With r2SCAN with HSE06's shift, we obtain for amorphous As29Si22Ge19Se30 (remark: a learned potential made the glass) a n (λ = 1550 nm) of 3.505.

With r2SCAN+rVV10, we obtain for amorphous Te37Sb25Se21Ge17 (remark: a learned potential made the glass) a density (d) of 5.476 g/cm³, a Young's modulus E of 21.7 GPa, a mean coordination number of 2.74, an average bond length d_avg of 2.737 Å and a ΔEf of -0.0534 eV atom⁻¹.